{"formula": "Mn2Fe2PtNi5", "sg": "#99", "case": "+1% uniaxial strain along [001], other dimensions held", "xc": "DFT (PBE)", "magnetic moment per atom [μB/atom]": 1.60}